First-principles data

When tetragonal CrTi$_{4}$C$_{4}$ (I4/m) is calculated with PBEsol, the computed band gap is 0.00 eV. We ran HSE06 on zinc-blende ZnSe (F-43m) (+2% biaxial strain in the (110) plane, other dimensions held) and found that its computed band gap is 2.18 eV. Experimentally, unstrained ZnSe (cubic, F-43m) has a band gap of 2.6 eV. We ran HSE03 on Au4Ag2ZnCd (I4/mmm) (+2% uniaxial strain along [110]) and found that its computed band gap is 0.00 eV. When InGa3PSb2As (Pmm2) is calculated with r²SCAN+D3(BJ)-ATM, the computed band gap is 0.21 eV. When monoclinic SnPb$_{2}$CaTe$_{4}$ (P2/m) (+1.2% uniaxial strain along [001]) is calculated with LDA, the computed band gap is 0.54 eV. We ran LDA+SOC on trigonal YNaSe$_{2}$ (P$\bar{3}$m1) (on the lattice of NaInSe2) and found that its computed band gap is 1.34 eV. When rhombohedral AuLaO$_{2}$ (R$\bar{3}$m) is calculated with LDA, the computed band gap is 2.43 eV. When trigonal WZrSe$_{2}$Te$_{2}$ (P3m1) is calculated with HISS, the computed band gap is 0.00 eV.